Calculated properties

formula, symmetry, functional, result
TlCdBrCl2, Cmcm, r2SCAN+rVV10, centroid of the occupied Br 4p PDOS (E_VBM = 0) -1.85 eV; n(Cl 3p) per atom summed over filled states 5.5; centroid of the occupied Cl 3p PDOS (E_VBM = 0) -1.83 eV
HfSe2IBr, "P-1, triclinic", r2SCAN+rVV10, centroid of the occupied Br 4p PDOS (E_VBM = 0) -3.06 eV